At the r²SCAN level, Zn2PAt (I-42d, no. 122) shows a calculated minimum direct band gap of 1.758 eV. According to LDA (VWN), MgSn3O4 (Amm2, no. 38) (+4.5% [010]/[100] shear strain) has a calculated band-gap energy of 0.78 eV.